Computed values

Calculations on the band of the Si-O stretch of OH bonded to Si (mixed with the bend of OH bonded to Si; motion of the slab's own bonds; the lower in wavenumber of 2 such; one mode per cell) at the reacting site after the step O-H* + Hf(MeCp)2Me(OMe) → O-Hf(MeCp)2Me* + MeOH on low-cristobalite SiO2(101) (single-silanol coverage: 4.9 nm⁻²) (1.6 nm² per periodic cell) with r²SCAN+rVV10 (remark: not checked against measurements; the product may have lower forms) yield an integrated IR absorption intensity per cell, polarised along the surface normal of 65 km/mol.
Calculations on the band of the C-H stretch of CH bonded to two C and two Mo (4 modes per cell) at the reacting site before the step C5H5* → C5H4* + H* (earlier: Cp is adsorbed alone) on bare Mo(110) (1.1 nm² cell) with r²SCAN+rVV10 (remark: not checked against measurements) yield an integrated IR absorption intensity per cell, polarised along the surface normal of 1.0 km/mol.
Calculations on the band of the torsion of OH bonded to Ti (mixed with the bend of OH bonded to Ti; the higher in wavenumber of 2 such; one mode per cell) on hydroxylated anatase TiO2(001), with 4.7 terminal OH per nm² (1.3 nm² per periodic cell) with PBEsol (remark: not checked against measurements; the real surface's full reconstruction is left out) yield an integrated IR absorption intensity per cell, polarised along the surface normal of 0.2 km/mol.
With r²SCAN+rVV10, we obtain for the band of the rock of NH2 bonded to Si (the highest in wavenumber of 3 such; one mode per cell) at the reacting site before the step N-H* + N-Hf(NH2)3* → (N)2Hf(NH2)2* + NH3 (earlier: HfCl4 binds at N-H and loses Cl as HCl, then NH3 replaces the grafted group's Cl with NH2, releasing HCl (three times)) on β-Si3N4(0001) covered with NH2 (6.0 nm⁻²) and NH (6.0 nm⁻²) (1.5 nm² per periodic cell) (remark: not checked against measurements) an integrated IR absorption intensity per cell, polarised along the surface normal of 5.9 km/mol.
Calculations on the band of the Ge-Si stretch of SiH2 bonded to C and Ge (one mode per cell) at the reacting site after the step SiH3CH3(g) → SiH2CH3* + H* (at neighbouring atoms of two dimers in one row (bare Si and bare Ge)) on clean Si(001)-2×1 (2.4 nm² cell) with r²SCAN+rVV10 (remark: not checked against measurements; the product may have lower forms) yield an integrated IR absorption intensity per cell, polarised along the surface normal of 0.3 km/mol.
With PBEsol, we obtain for the band of the symmetric Ru-C stretch of CH3 bonded to three Ru (one mode per cell) at the reacting site before the step Me* → CH2* + H* (earlier: Me is adsorbed alone) on bare Ru(0001) (1.0 nm² cell) (remark: not checked against measurements) an integrated IR absorption intensity per cell, polarised along the surface normal of 0.0 km/mol.
Calculations on the band of the bend of OH bonded to two Hf (the highest in wavenumber of 5 such; one mode per cell) at the reacting site before the step O-H* + MoO2Cl2 → O-MoO2Cl* + HCl on amorphous HfO2 with a surface OH density of 6.7 nm⁻² (1.2 nm² per periodic cell) with rev-vdW-DF2 (remark: not checked against measurements; one small patch, and a learned potential made the glass) yield an integrated IR absorption intensity per cell, polarised along the surface normal of 11 km/mol.
Calculations on the band of the symmetric C-H stretch of CH3 bonded to N (2 modes per cell) at the reacting site after the step SiMe2(NMe2)2 → SiMe2(NMe2)* + NMe2* on pristine α-Al2O3(0001) (1.4 nm² per periodic cell) with PBEsol (remark: not checked against measurements; other bonds also changed, which the equation doesn't show; the product may have lower forms; rough, from few k-points) yield a sum of the two in-plane components of the infrared intensity per cell of 19 km/mol.
Calculations on the band of the rock of CH3 bonded to C (the 2nd highest in wavenumber of 3 such; 2 modes per cell) at the reacting site before the step O-H* + O-SiH2(NHtBu)* → (O)2SiH2* + tBuNH2 (earlier: SiH2(NHtBu)2 binds at O-H and loses NHtBu as tBuNH2) on amorphous InGaZnO4 with a surface OH density of 6.9 nm⁻² (1.2 nm² per periodic cell) with rev-vdW-DF2 (remark: not checked against measurements; one small patch, and a learned potential made the glass) yield an integrated IR absorption intensity per cell, polarised along the surface normal of 1.4 km/mol.
With PBEsol, we obtain for the band of the Si-H stretch of SiH2 bonded to C and Ge (2 modes per cell) at the reacting site after the step SiH3CH3(g) → SiH2CH3* + H* (at the two atoms of one dimer (bare Ge and bare Ge)) on bare Ge(001)-2×1 (2.6 nm² per periodic cell) (remark: not checked against measurements; the product may have lower forms) an integrated IR absorption intensity per cell, polarised along the surface normal of 19 km/mol.
With PBEsol, we obtain for the band of the bend of OH bonded to three La (the 3rd highest in wavenumber of 3 such; 2 modes per cell) at the reacting site after the step O-HfCl3* + H2O → O-HfCl2(OH)* + HCl (earlier: HfCl4 binds at O-H and loses Cl as HCl) on hydroxylated h-La2O3(0001) (10.0 OH nm⁻²) (1.2 nm² per periodic cell) (remark: not checked against measurements; one of several forms of this termination; the product may have lower forms; less sure, as it couples to atoms that were held) an integrated IR absorption intensity per cell, polarised along the surface normal of 13 km/mol.
With rev-vdW-DF2, we obtain for the band of the antisymmetric deformation of CH3 bonded to Al and Ir (the higher in wavenumber of 2 such; one mode per cell) at the reacting site before the step Cl* + AlMe2* → AlMe2Cl (earlier: AlMe2Cl monomer dissociates at its bond to Cl) on clean Ir(111) surface (1.0 nm² per periodic cell) (remark: not checked against measurements) an integrated IR absorption intensity per cell, polarised along the surface normal of 0.1 km/mol.
With PBEsol, we obtain for the band of the O-H stretch of weakly hydrogen-bonded OH bonded to Si (2 modes per cell) at the reacting site after the step O-H* + HfCl4 → O-HfCl3* + HCl on Si0.5Ge0.5(100) decorated with OH on each dimer's Si atom and H on its Ge atom, zigzag along the row (1.2 nm² per periodic cell) (remark: not checked against measurements; one random arrangement of the alloy; the product may have lower forms) an integrated IR absorption intensity per cell, polarised along the surface normal of 84 km/mol.
With rev-vdW-DF2, we obtain for the band of the antisymmetric Mg-O stretch of O bonded to Hf and three Mg (one mode per cell) at the reacting site after the step O-H* + Hf(NMe2)4 → O-Hf(NMe2)3* + HNMe2 on hydroxylated MgO(111), with 13.1 bridging OH per nm² (0.9 nm² cell) (remark: not checked against measurements; the product may have lower forms; less sure, as it couples to atoms that were held) an integrated IR absorption intensity per cell, polarised along the surface normal of 10 km/mol.
Calculations on the band of the antisymmetric Mo-O stretch of O bonded to In and Mo (one mode per cell) at the reacting site after the step MoO2Cl2 → MoO2Cl* + Cl* on bare InP(110) (1.5 nm² cell) with PBEsol (remark: not checked against measurements; the product may have lower forms) yield an integrated IR absorption intensity per cell, polarised along the surface normal of 0.0 km/mol.
Calculations on the band of the antisymmetric C-H stretch of CH3 bonded to N (the lower in wavenumber of 2 such; 5 modes per cell) at the reacting site after the step O-H* + Hf(NMe2)4 → O-Hf(NMe2)3* + HNMe2 on AlN(10-10) fully covered with Al–OH and N–H groups (one adsorbate per top-layer Al or N) (0.9 nm² per periodic cell) with PBEsol (remark: not checked against measurements; the product may have lower forms; rough, from few k-points) yield a sum of the two in-plane components of the infrared intensity per cell of 200 km/mol.
With r²SCAN+rVV10, we obtain for the band of the Mo-Cl stretch of Cl bonded to Mo (mixed with the antisymmetric Ti-N stretch of N bonded to Mo and three Ti; one mode per cell) at the reacting site after the step N-H* + MoO2Cl2 → N-MoO2Cl* + HCl on NH-terminated TiN(111), with NH occupying all the next-layer N sites (0.9 nm² per periodic cell) (remark: not checked against measurements; an idealized termination; the product may have lower forms) an integrated IR absorption intensity per cell, polarised along the surface normal of 9.9 km/mol.